Calculated properties

| compound | space group | case | functional | remark | result |
|---|---|---|---|---|---|
| glassy HfOF2 | - | top Hf atom (originally bonded to 6 F) carrying 3 C2H5 (the surface has 3 F fewer), in-plane supercell area: 1.39 nm2 | r2SCAN+rVV10 | one site of one small amorphous model | net Bader charge on the Hf atom 2.41 e; total Bader charge on the ligands -1.46 e; Δz(Hf), outward positive 0.10 Å; minimum bond length of the Hf atom to the surface 2.08 Å; number of bonds still linking the Hf atom to the surface 3 |
| OH on S's site in free-standing monolayer SnS (puckered) | - | - | r2SCAN+rVV10 | a lower bound, as the guest's own compounds aren't counted; not checked against measurements | E_f(q=0) under Sn-rich conditions with O and H from O2 and H2 gas, respectively -1.51 eV; E_f(q=0) under S-rich conditions with O and H from O2 and H2 gas, respectively -0.74 eV |
| reaction Si(SiH3)(OH)2-SiH3 + F⁻ (Si-Si cleavage, aqueous, Si cluster model) | - | 2 additional explicit water molecules, 1 M etchant, associative mechanism | ωB97M-V/C-PCM//B3LYP-D4 | this method missed its lab check | ΔG(separated reactants → product complex) at 25 °C -93.7 kJ mol⁻¹ |
| (10-14) AlN surface | P6_3mc | wurtzite phase, slab thickness 18.1 Å, relaxed (1×1), cut between atomic layers spaced 0.38 Å, both faces ending in Al, for the Al atom lying 1.30 Å deeper than the outermost atom of one face | DFT (r2SCAN) | the clean faces are a reconstruction, which may need heat to form; may depend on the slab's thickness | vertical shift from the bulk lattice site (positive towards the vacuum) -0.05 Å; displacement parallel to the surface from the ideal bulk site 0.05 Å; q_Bader 2.23 e; shortest aluminum-nitrogen distance 1.774 Å; magnetic moment on the atom 0.03 Bohr magnetons |
| antipolar orthorhombic (Pbca) ZrO2 co-doped with 6.25 cat.% Ge and 6.25 cat.% Ti | - | stress-free, Zr28Ge2Ti2O64 SQS supercell, one configuration | HSE06 on r2SCAN+rVV10 geometries | not checked against measurements; the polar phase is strongly distorted | ΔE relative to the polar Pca2_1 phase 47.7 meV per formula unit |
| monoclinic HfO2(001) on amorphous SiO2 | - | O atom (bonded to 1 H at 0.97 Å and 2 Hf at 2.00 to 2.30 Å; bonded to the added H; 0.2 Å into the monoclinic HfO2 from the interface) at interstitial H (charge +1; 0.5 Å into the amorphous SiO2 from the interface) in a stack | PBEsol ΔSCF on HSE06 geometries | atoms' shifts narrowly missed their lab check; one small model of the interface | O 1s binding energy shift with respect to the same atom without the defect 2.68 eV; O 1s binding-energy shift excluding final-state screening, vs. the same atom with no defect 1.85 eV; final-state contribution to the O 1s core-level shift relative to the same atom without the defect 0.83 eV |
| alpha-quartz SiO2 | - | complex of a Ga-for-Si substitution and a S-for-O substitution, charge 0, spin 1/2, about C1 symmetry, nucleus: Ga with 3 O at 1.76 to 1.79 Å and 1 S at 2.34 Å, part of the defect, 2.34 Å from the atom with the most spin | hybrid DFT (HSE06) | - | e²qQ/h for ⁶⁹Ga 55.5 MHz; asymmetry parameter of the electric-field-gradient (EFG) tensor 0.24; N↑ − N↓ in the atom's Voronoi cell -0.005 electrons; s contribution to the site's PAW-sphere spin magnetisation -0.002 electrons; p-projected spin magnetization within the atom's PAW sphere -0.006 electrons |
| Al7BN8 | Cm | Pd-for-Al substitution, atomically ordered alloy, substitution at the 4b Wyckoff site, 4 neighbouring N atoms, average site–N distance 1.90 Å | hybrid DFT (HSE06) | less sure for a partly filled d or f shell; the host's gap may be too narrow | trap level Et − Ev (2-/1-) 2.98 eV; trap depth Ec − Et (2-/1-) 2.07 eV; trap level Et − Ev (3-/2-) 3.62 eV; trap depth Ec − Et (3-/2-) 1.42 eV |
| PtAl2 | Fm-3m | Ir on Pt's site, rich limits set by the pure elements or spontaneous vacancies, ignoring other compounds | DFT (r2SCAN) | not checked against measurements | defect formation energy of dissolved Ir, Pt-rich chemical potentials, bulk Ir reference 0.58 eV; defect formation energy of dissolved Ir, Al-rich chemical potentials, bulk Ir reference -2.32 eV |
| Si | - | complex of substitutional Ge and a F interstitial defect, net magnetization 1 μB (q = 0), 0 μB (q = -1), metastable geometry for q = -1 | DD-r2SCAN | one charge is never the lowest (negative U); it has rearranged away from the named sites; the pair isn't bound at some charges; one charge would lose its carrier to a band; such values missed their lab check | 0 K emission peak width (FWHM) for capture of a VBM hole by the -1 charge state 0.13 eV |
| adsorbed cyclo[CCCHCHCH] on θ-phase CuAl2(101) with Al/Cu termination | - | - | rev-vdW-DF2 | - | Bader charge on the adsorbate (net) -1.99 e; adsorption-induced work function shift Δφ for a surface area of 1.41 nm² per adsorbate -0.10 eV; highest unscaled harmonic adsorbate frequency ω_max 3117 cm^-1 |
| cyclo-C(CH3)CH2CH2CHCH adsorbed on the Hf/N-terminated HfN(100) surface | - | - | RPBE//rev-vdW-DF2 | the same calculation in rev-vdW-DF2 missed its lab check | ΔE_form (ref. CH4(g) and H2(g)) 6.33 eV |